{"formula": "Au", "sg": "Fm-3m, no. 225", "case": "Na impurity", "xc": "r2SCAN", "remark": "this method missed its lab check on differences between solutes", "Q_vac (equilibrium, from the most stable site) [eV]": 0.88}
{"formula": "Os", "sg": "P63/mmc, no. 194", "case": "Pt impurity", "xc": "optB86b-vdW on r²SCAN geometries", "remark": "the same calculation in r2SCAN missed its lab check on differences between solutes", "Q_vac (equilibrium, from the most stable site) [eV]": 6.02}